Simulation summary

Compound	Space group	Case	observed	Method	Theoretical band gap [eV]
B19 RhMo	Pmma, orthorhombic	-1.2% uniaxial deformation along [100]	unstrained RhMo (phase not stated): band gap 0 eV (a metal, no gap)	LAK	0.00